Simulation summary

According to DFT (r2SCAN), C on Si's site next to interstitial N in diamond cubic Si (Fd-3m) (charge +1, Cs symmetry, local vibrational mode: the 4th highest of 5) has a fraction of the mode's kinetic energy localized on the defect's C atom of 0.72, a kinetic energy distribution (KED) fraction for one silicon atom 1.69 Å from the defect's nitrogen of 0.06, a kinetic energy fraction of the mode localized on the larger contributor of the 2 Si neighbors at 2.02 Å from the defect C of 0.04, a fraction of the mode's kinetic energy on a Si atom 2.02 Å from the defect's C atom (smaller fraction of 2 such atoms) of 0.04, a kinetic energy distribution (KED) fraction for one silicon atom 2.05 Å from the defect's carbon of 0.04 and a fraction of the mode's kinetic energy localized on the defect's N atom of 0.02.

According to DFT (r2SCAN), a native C interstitial paired with a native C interstitial in 4H-silicon carbide (4H polytype, charge 0, Cs symmetry, local vibrational mode: the 6th highest of 7) (remark: may lie within the host's longitudinal optical band) has a fractional contribution to the mode kinetic energy from one C neighbor 1.42 Å from the defect's C of 0.34, a KE(C)/KE(mode) for one of the defect's two C atoms of 0.17, a kinetic energy distribution (KED) fraction for one silicon atom 1.71 Å from the defect's carbon of 0.12, a proportion of the vibrational mode's kinetic energy carried by the other atom of the defect's C pair of 0.08 and a kinetic energy distribution (KED) fraction for one silicon atom 1.75 Å from the defect's carbon of 0.03.

According to DFT (r2SCAN), Ga at the Si position paired with C at the Si position in α-quartz silica (charge 0, C1 symmetry, local vibrational mode: the 2nd highest of 2) has a fraction of the mode's kinetic energy localized on the defect's C atom of 0.62, a mode kinetic energy fraction on O at 1.30 Å from the defect's C of 0.19, a mode kinetic energy fraction on O at 1.31 Å from the defect's C of 0.09 and an angle between the c axis and the displacement of the defect C atom of 76 °.

According to DFT (r2SCAN), the H interstitial paired with Sr at the Hf position in monoclinic hafnia (charge -1, C1 symmetry, local vibrational mode: the 2nd highest of 2, a bend or wag of H across its bond to O) has a fraction of the mode's kinetic energy localized on the defect's H atom of 0.85 and a mode kinetic energy fraction on O at 0.97 Å from the defect's H of 0.07.

According to DFT (r2SCAN), Si at the Y position in cubic yttria (Ia-3) (charge +1, C2 symmetry, local vibrational mode: the highest of 4) has a fraction of the mode's kinetic energy localized on the defect's Si atom of 0.47, a KE(O)/KE(mode) for O at 1.69 Å from defect Si (maximum over 4 such atoms) of 0.17, a proportion of the vibrational mode's kinetic energy carried by an O neighbour 1.69 Å away from the Si of the defect (2nd greatest share of 4 such neighbours) of 0.17, a mode kinetic energy fraction on O at 1.69 Å from the defect Si atom (3rd highest value among 4 such neighbors) of 0.06, an E_kin(atom)/E_kin(mode) for O at 1.69 Å from the defect Si (rank 4 of 4 such atoms, largest share first) of 0.05 and an angle between ⟨100⟩ and the displacement of the defect Si atom of 20 °.

At the DFT (r2SCAN) level, the H interstitial paired with P at the Si position in hafnon (hafnium silicate) (charge 0, Cs symmetry, local vibrational mode: the 3rd highest of 6, a bend or wag of H across its bond to P) (remark: may lie within the host's longitudinal optical band) shows a fraction of the mode's kinetic energy localized on the defect's H atom of 0.82, a KE(O)/KE(mode) for O at 1.61 Å from defect P (higher ratio of 2 such atoms) of 0.08, a mode kinetic energy fraction on O at 1.61 Å from the defect P atom (lower value of 2 such neighbors) of 0.08 and an angle between the c axis and the displacement of the defect H atom of 90 °.

According to DFT (r2SCAN), the H interstitial paired with N at the Te position in zinc-blende ZnTe (charge 0, C3v symmetry, local vibrational mode: the highest of 5, mainly a stretch of N-H) has a fraction of the mode's kinetic energy localized on the defect's H atom of 0.94, a fraction of the mode's kinetic energy localized on the defect's N atom of 0.07 and an angle between ⟨111⟩ and the displacement of the defect H atom of 0 °.

At the DFT (r2SCAN) level, interstitial O in rutile SnO2 (P42/mnm) (charge 0, C2 symmetry, local vibrational mode: the only one, mainly a stretch of O-O) shows a fraction of the mode's kinetic energy localized on the defect's O atom of 0.49, a mode kinetic energy fraction on O at 1.49 Å from the defect's O of 0.49 and an angle between the c axis and the displacement of the defect O atom of 46 °.